Calculated properties

r²SCAN+D3(BJ) run on Ba6O5F(010) surface in C2/m, no. 12, slab thickness = 5.8 Å finished: electron work function = 1.9 eV
r2SCAN run on Ti4MoC4(001) surface in I4/m, no. 87, slab thickness = 8.6 Å finished: electron work function = 4.0 eV
mTASK run on Fe3Pt2Pd(001) surface in P2/m, no. 10, slab thickness = 6.5 Å finished: electron work function = 4.3 eV
r2SCAN run on Ti4CuBi2(101) surface in I4/mcm, no. 140, slab thickness = 6.5 Å finished: electron work function = 3.8 eV
LDA run on RhIn2(111) surface in Fm-3m, no. 225, slab thickness = 14.5 Å finished: electron work function = 4.3 eV
r²SCAN+SOC run on Au2Cu8Si in C2/m, (100) surface, 19.0 Å film finished: electron work function = 4.6 eV
TM run on Au4In(100) surface in I4/m, no. 87, slab thickness = 13.2 Å (remark: doubtful: the cells may differ in a second way, such as a distortion that only some of them made, so their differences needn't come from the stated change) finished: electron work function = 4.5 eV
PBEsol run on CaRhSb2(100) surface in P4/nmm, no. 129, slab thickness = 6.5 Å finished: electron work function = 4.1 eV
r2SCAN run on Sr2CuGaO3S(100) surface in P4/nmm, no. 129, slab thickness = 3.8 Å finished: electron work function = 3.4 eV
r²SCAN+rVV10 run on CrGeO4 in I41md, (110) surface, 6.6 Å film finished: electron work function = 7.1 eV
HSE06 run on NbRh4Al5(110) surface in P4/mmm, no. 123, slab thickness = 4.2 Å (remark: doubtful: the k-mesh, or the interpolation on it, may be too coarse) finished: electron work function = 4.5 eV
MGGAC run on Hf4CN3(10-10) surface in P-3m1, no. 164, slab thickness = 13.6 Å finished: electron work function = 3.6 eV
HSE06 run on Ru4Ir4Ni(001) surface in I4/mmm, no. 139, slab thickness = 3.8 Å finished: electron work function = 5.2 eV
LDA run on Zr3SnN in Cmcm, (100) surface, 5.1 Å film finished: electron work function = 3.4 eV
r2SCAN run on NbIr in P21/m, (001) surface, 14.6 Å film finished: electron work function = 4.0 eV
HSE06 run on NbCrTe5 in P21/m, (010) surface, 7.6 Å film finished: electron work function = 5.2 eV
HSE06 run on ordered CrW0.5Mo0.5N2(11-20) surface in P-6m2, no. 187, slab thickness = 4.2 Å (remark: doubtful: the cells may be in different spin or electronic states, so their differences needn't come from the stated change) finished: electron work function = 4.0 eV
v2-sregTM run on ScZrPSe(11-20) surface in R3m, no. 160, slab thickness = 9.2 Å finished: electron work function = 3.6 eV
r²SCAN+rVV10 run on CrRh3 in Pm-3m, (111) surface, 6.5 Å film finished: electron work function = 4.9 eV
LDA run on Y2Ni2Se(10-11) surface in R-3m, no. 166, slab thickness = 13.4 Å finished: electron work function = 2.5 eV
mBEEF run on Zr3TaSe8 in R-3m, no. 166, sheet, 2 monolayers finished: electron work function = 5.3 eV
HSE06 run on Mg5Rh4Pt(110) surface in P4/mmm, no. 123, slab thickness = 8.7 Å finished: electron work function = 4.3 eV
r²SCAN+D3(BJ)-ATM run on Ti2TaGe2 in P4/mbm, (100) surface, 6.8 Å film finished: electron work function = 4.2 eV
r2SCAN run on La5Cu4Zn in P4/mmm, (101) surface, 7.1 Å film finished: electron work function = 3.2 eV